Simulation summary

Compound	Symmetry	Method	Remark	Result
ordered Mg0.4Zn0.6S	Imm2, #44	HSE	-	theoretical largest energy gap near the Fermi level 3.640 eV; theoretical ε(lowest unoccupied) − ε(highest occupied) 3.640 eV
ScTiPd2	P4/mmm, #123	PET-OMat-S (machine-learned potential)	without LO-TO splitting	highest-frequency Γ mode without LO–TO splitting 238 cm-1